First-principles data

Compound & Space group & Case & Functional & Remark & Result \\
\hline
FeF3 & I41/amd & Zn substituting for Fe, 1 in 8 & LDA & doubtful: it includes the strain energy of another functional's geometry & energy of substitution 1.0 eV \\
ScTi$_3$Co$_6$Ni$_2$ & R3m, #160 & - & r2SCAN & doubtful & D$_{calc}$ 7.151 g/cm³; mean distance to the closest neighbouring atom 2.487 Å; unit-cell parameter a 4.688 Å; c 24.14 Å; average nearest-neighbor distance around Co (CN = 6) 2.371 Å; average nearest-neighbor distance around Ni (CN = 6) 2.425 Å \\
Mg$_2$LaZn$_4$ & I4/mmm, #139 & neutral V$_{\mathrm{La}}$ defect, 28-atom simulation cell & HSE06 & - & density of states within about 0.4 eV of the Fermi energy 0.265 states/eV per atom \\
TiPd$_2$Sb & P4/mmm, #123 & As$_{\mathrm{Sb}}$ defect, 1 in every 8 substituted & PBEsol & - & energy of substitution 0.0 eV \\